Computed values

When Ca₂LaAu₃ in P2₁/m is calculated with DFT-r2SCAN, the volumetric mass density is 8.61 g/cm^3, the energy above the convex hull of competing phases is 16 meV per atom, the cohesive energy is 3.92 eV per atom and the D(EF) is 0.59 per eV per atom.

We ran DFT-r2SCAN on BaCdO₂ in P3₁21 and found that its volumetric mass density is 5.97 g/cm^3, its energy above the convex hull of competing phases is 65 meV per atom and its cohesive energy is 4.19 eV per atom.

We ran DFT-r2SCAN on Zn₂GeS₄ in I4̄2m and found that its volumetric mass density is 3.70 g/cm^3, its energy above the convex hull of competing phases is 7 meV per atom and its cohesive energy is 3.39 eV per atom.

When NdScSb in I4/mmm is calculated with DFT-r2SCAN, the volumetric mass density is 6.24 g/cm^3, the energy above the convex hull of competing phases is -51 meV per atom and the D(EF) is 0.88 per eV per atom.

When Ba₃Sn₂O₇ in I4/mmm is calculated with DFT-r2SCAN, the volumetric mass density is 6.81 g/cm^3, the energy above the convex hull of competing phases is -1 meV per atom and the cohesive energy is 5.26 eV per atom.

When Ba₃GaO₅ in I4/mcm is calculated with DFT-r2SCAN, the volumetric mass density is 6.02 g/cm^3, the energy above the convex hull of competing phases is 57 meV per atom, the cohesive energy is 5.09 eV per atom and the D(EF) is 0.58 per eV per atom.

When Sr₃Al₂P₄ in C2/c is calculated with r2SCAN+rVV10, the volumetric mass density is 3.30 g/cm^3, the energy above the convex hull of competing phases is -50 meV per atom and the cohesive energy is 4.25 eV per atom.

We ran r2SCAN+rVV10 on BaZrN₂ in P4/nmm and found that its volumetric mass density is 5.89 g/cm^3, its energy above the convex hull of competing phases is -135 meV per atom and its cohesive energy is 6.05 eV per atom.

We ran DFT-r2SCAN on Cu₂SiS₃ in Cmc2₁ and found that its volumetric mass density is 3.99 g/cm^3, its energy above the convex hull of competing phases is 8 meV per atom and its cohesive energy is 4.10 eV per atom. In experiments on it, the density is 3.81 g/cm³ (high-temperature form).

We ran DFT-r2SCAN on BaSrPb₆ in Fm3̄m and found that its volumetric mass density is 9.43 g/cm^3, its cohesive energy is 3.04 eV per atom and its D(EF) is 0.262 per eV per atom.

When LiNi₄Zn₈ in I4/mmm is calculated with DFT-r2SCAN, the volumetric mass density is 7.28 g/cm^3, the energy above the convex hull of competing phases is 1 meV per atom, the cohesive energy is 2.68 eV per atom and the D(EF) is 0.38 per eV per atom.

We ran r2SCAN+rVV10 on Ca₄As₂O in I4̄2d and found that its volumetric mass density is 2.73 g/cm^3, its energy above the convex hull of competing phases is 209 meV per atom and its cohesive energy is 4.32 eV per atom.

We ran DFT-r2SCAN on barium selenate in Pnma and found that its volumetric mass density is 4.90 g/cm^3, its energy above the convex hull of competing phases is -149 meV per atom and its cohesive energy is 4.53 eV per atom.

We ran DFT-r2SCAN on SrLaN₄ in C2 and found that its volumetric mass density is 5.23 g/cm^3, its energy above the convex hull of competing phases is 23 meV per atom, its cohesive energy is 4.97 eV per atom and its D(EF) is 0.48 per eV per atom.

When CaAgSi₂ in Cmcm is calculated with DFT-r2SCAN, the volumetric mass density is 4.32 g/cm^3, the energy above the convex hull of competing phases is 42 meV per atom, the cohesive energy is 3.92 eV per atom and the D(EF) is 0.22 per eV per atom.

When GaAl₂N₃ in Cm is calculated with r2SCAN+rVV10, the volumetric mass density is 4.29 g/cm^3, the energy above the convex hull of competing phases is 6 meV per atom and the cohesive energy is 5.50 eV per atom.

We ran DFT-r2SCAN on InAl2N3 in Cmc21 and found that its volumetric mass density is 4.92 g/cm^3, its energy above the convex hull of competing phases is 8 meV per atom and its cohesive energy is 5.10 eV per atom.

When stannite Cu₂HgSiTe₄ in I4̄2m is calculated with r2SCAN+rVV10, the volumetric mass density is 6.53 g/cm^3, the energy above the convex hull of competing phases is 0 meV per atom and the cohesive energy is 3.11 eV per atom. Experimentally, Cu2HgSiTe4 (I-42m) has a density of 6.551 g/cm³ (stannite, 300 K, X-ray).

When Be₂Ge₂SbP₃ in C2 is calculated with DFT-r2SCAN, the volumetric mass density is 4.07 g/cm^3, the energy above the convex hull of competing phases is 57 meV per atom and the cohesive energy is 3.71 eV per atom.

We ran DFT-r2SCAN on CsCu₂Sc₃Se₆ in C2/m and found that its volumetric mass density is 4.93 g/cm^3, its energy above the convex hull of competing phases is -5 meV per atom and its cohesive energy is 4.49 eV per atom.

We ran DFT-r2SCAN on AlGeTe3 in P-31m and found that its volumetric mass density is 5.11 g/cm^3, its energy above the convex hull of competing phases is 5 meV per atom and its cohesive energy is 3.16 eV per atom.

When YTa2N4 in Cmcm is calculated with DFT-r2SCAN, the volumetric mass density is 10.30 g/cm^3, the energy above the convex hull of competing phases is -86 meV per atom, the cohesive energy is 7.17 eV per atom and the D(EF) is 0.16 per eV per atom.

When CdGa₄As₄S in R3m is calculated with r2SCAN+rVV10, the volumetric mass density is 5.23 g/cm^3, the energy above the convex hull of competing phases is 7 meV per atom and the cohesive energy is 3.38 eV per atom.

When Ti₄N in P2/m is calculated with DFT-r2SCAN, the volumetric mass density is 4.69 g/cm^3, the cohesive energy is 5.55 eV per atom and the D(EF) is 0.502 per eV per atom.

When rock-salt zinc monoxide in Fm3̄m is calculated with r2SCAN+rVV10, the volumetric mass density is 7.02 g/cm^3, the energy above the convex hull of competing phases is 76 meV per atom and the cohesive energy is 3.86 eV per atom. When it is measured, the density is 6.91 g/cm³ (rock salt). When ZnO (P63mc) is measured, the cohesive energy is 174 kcal/mol.

When La2SiO5 in P21/c is calculated with DFT-r2SCAN, the volumetric mass density is 5.46 g/cm^3, the energy above the convex hull of competing phases is -35 meV per atom and the cohesive energy is 6.95 eV per atom.

When RhIr in R-3m is calculated with DFT-r2SCAN, the volumetric mass density is 17.56 g/cm^3, the energy above the convex hull of competing phases is 2 meV per atom, the cohesive energy is 6.31 eV per atom and the D(EF) is 1.06 per eV per atom.

We ran DFT-r2SCAN on nickel(II) antimonate in P4₂/mnm and found that its volumetric mass density is 6.60 g/cm^3, its energy above the convex hull of competing phases is -131 meV per atom and its cohesive energy is 4.50 eV per atom.

We ran DFT-r2SCAN on copper(I) tetracyanoborate in P4̄3m and found that its volumetric mass density is 1.90 g/cm^3, its energy above the convex hull of competing phases is 492 meV per atom and its cohesive energy is 5.76 eV per atom. In the lab, it shows a density of 1.94 g/cm³ (experimental density, not X-ray).

When antiperovskite Sc₃InN in Pm3̄m is calculated with DFT-r2SCAN, the volumetric mass density is 4.95 g/cm^3, the energy above the convex hull of competing phases is -113 meV per atom, the cohesive energy is 5.13 eV per atom and the D(EF) is 0.47 per eV per atom.

We ran DFT-r2SCAN on Ti₆Ge₅ in Ibam and found that its volumetric mass density is 6.19 g/cm^3, its energy above the convex hull of competing phases is 15 meV per atom, its cohesive energy is 5.02 eV per atom and its D(EF) is 0.85 per eV per atom.

We ran DFT-r2SCAN on iron mononitride in F4̄3m and found that its volumetric mass density is 5.30 g/cm^3, its energy above the convex hull of competing phases is -106 meV per atom and its cohesive energy is 4.88 eV per atom.